Computed values

1. BaRh₆Si₄ (P6̄m2): r²SCAN formation energy from the elements -0.8 eV atom⁻¹
2. Gd₂O₄Sr (Pnma): r²SCAN formation energy from the elements -3.5 eV atom⁻¹
3. Er₂Fe₃Si₅ (P4/mnc): r²SCAN formation energy from the elements -0.6 eV atom⁻¹
4. InNb2S4 (Imm2): r²SCAN+rVV10 formation energy from the elements -1.1 eV atom⁻¹
5. ScTi5N6 (C2/m): r²SCAN formation energy from the elements -2.0 eV atom⁻¹
6. MgZn2Sb2 (P-3m1), no spin: r²SCAN+rVV10 formation energy from the elements -0.2 eV atom⁻¹
7. Ba₃Dy₄O₉ (R32): r²SCAN formation energy from the elements -3.5 eV atom⁻¹
8. C₈La₈NiZn₇ (Cm): r²SCAN formation energy from the elements -0.3 eV atom⁻¹
9. Bi₇LaO₄₄Ti₁₆ (P1): r²SCANh formation energy from the elements -2.9 eV atom⁻¹
10. AlCu₂Zr₂ (Cmmm): r²SCAN formation energy from the elements -0.3 eV atom⁻¹
11. TlNiS (P4/nmm): r²SCAN+rVV10 formation energy from the elements -0.3 eV atom⁻¹
12. SrMg4Hg3Si8P16 (I-4): r²SCANh formation energy from the elements -0.4 eV atom⁻¹